- perovskite (SrTiO₃)_8 containing 3 Sr-site La and 3 Ti-site Al, disorder modeled by one quasirandom supercell at zero stress: HSE06 on r²SCAN+rVV10 geometries (remark: not checked against measurements) energy relative to 0.625 perovskite SrTiO3 + 0.375 perovskite LaAlO3 44.5 meV per formula unit